At the SCAN+rVV10 level, HfWS2Se2 (Cm) (remark: doubtful: it includes the strain energy of another functional's geometry) shows an enthalpy of formation of -0.9 eV/atom. In experiments on Ca3Ti2O7 (Cmc21), the formation enthalpy is -3950.5 kJ/mol (298 K). According to MACE-MPA-0 (machine-learned potential), Ca3Ti2O7 (Imm2) has an enthalpy of formation of -3.2 eV/atom.